First-principles data

formula	space group	method	result
filled skutterudite LaOs4P12	Im-3	r²SCAN	occupation n_5d per La atom 2.1; La 5d-band center vs. EF (occupied states) -4.09 eV; occupation n_4f per La atom 0.3; La 4f-band center vs. EF (occupied states) -1.71 eV; occupation n_5d per Os atom 7.2; Os 5d-band center vs. EF (occupied states) -2.36 eV
orthorhombic Ce1 In2 Pd1	Cmcm	r²SCAN	occupation n_5d per Ce atom 2.1; Ce 5d-band center vs. EF (occupied states) -2.32 eV; occupation n_4f per Ce atom 1.2; Ce 4f-band center vs. EF (occupied states) -0.35 eV; occupation n_4d per Pd atom 9.2; Pd 4d-band center vs. EF (occupied states) -3.28 eV
CaIn6Sn2	P-3m1	r²SCAN	occupation n_5s per In atom 1.3; In 5s-band center vs. EF (occupied states) -4.70 eV; occupation n_5p per In atom 1.8; In 5p-band center vs. EF (occupied states) -3.53 eV; occupation n_5s per Sn atom 1.5; Sn 5s-band center vs. EF (occupied states) -6.93 eV
hexagonal Ge1 Hf4 N2 P1	P-6m2	r²SCAN	occupation n_3p per P atom 3.7; P 3p-band center vs. EF (occupied states) -3.88 eV; occupation n_2p per N atom 4.0; N 2p-band center vs. EF (occupied states) -5.91 eV
orthorhombic Ge1 La2 Zn5	Cmcm	r²SCAN	occupation n_4s per Ge atom 1.5; Ge 4s-band center vs. EF (occupied states) -8.38 eV; occupation n_4p per Ge atom 3.5; Ge 4p-band center vs. EF (occupied states) -2.13 eV
tetragonal Fr1 Li1 Mg1 S2	I-4m2	r2SCAN+rVV10	occupation n_3p per S atom 5.4; VBM-referenced center of mass of the occupied S 3p partial DOS -1.05 eV
tetragonal Al2 Y2 Zn1	P4/mbm	r²SCAN	occupation n_4d per Y atom 2.2; Y 4d-band center vs. EF (occupied states) -1.44 eV; occupation n_3d per Zn atom 9.9; Zn 3d-band center vs. EF (occupied states) -7.13 eV; occupation n_3p per Al atom 2.5; Al 3p-band center vs. EF (occupied states) -2.14 eV
TiAgAl2	P4/mmm	r²SCAN	occupation n_3d per Ti atom 3.1; Ti 3d-band center vs. EF (occupied states) -1.44 eV; occupation n_4d per Ag atom 9.7; Ag 4d-band center vs. EF (occupied states) -5.72 eV; occupation n_3p per Al atom 2.4; Al 3p-band center vs. EF (occupied states) -3.43 eV
rhombohedral C3 N3 O1 Sc8	R-3m	r²SCAN	occupation n_2p per N atom 4.3; N 2p-band center vs. EF (occupied states) -2.87 eV
monoclinic Ga1 La1 Ni3 Pd1	P2/m	r²SCAN	occupation n_4d per Pd atom 9.3; Pd 4d-band center vs. EF (occupied states) -3.48 eV; occupation n_4s per Ga atom 1.2; Ga 4s-band center vs. EF (occupied states) -7.47 eV; occupation n_4p per Ga atom 2.5; Ga 4p-band center vs. EF (occupied states) -3.48 eV
tetragonal In1 Sc5 Si2	I4/mcm	r²SCAN	occupation n_3d per Sc atom 1.8; Sc 3d-band center vs. EF (occupied states) -1.68 eV; occupation n_5s per In atom 1.3; In 5s-band center vs. EF (occupied states) -6.03 eV; occupation n_5p per In atom 3.1; In 5p-band center vs. EF (occupied states) -1.81 eV
LaSn2Ge	P4/mmm	r²SCAN	occupation n_5d per La atom 2.4; La 5d-band center vs. EF (occupied states) -3.06 eV; occupation n_4f per La atom 0.2; La 4f-band center vs. EF (occupied states) -1.23 eV; occupation n_5s per Sn atom 1.5; Sn 5s-band center vs. EF (occupied states) -7.09 eV